Task: estimate the PBE result for Pt2PrSi2 [P4/nmm, no. 129].
Answer: modulus of elasticity in shear 52.3 GPa and modulus of elasticity 140 GPa